Simulation summary

compound; symmetry; system; functional; calculated bandgap energy [eV]
Cs2NaLuBr6; Fm-3m; at the lattice parameters of Cs2NaLuCl6; RS-DDH; 6.69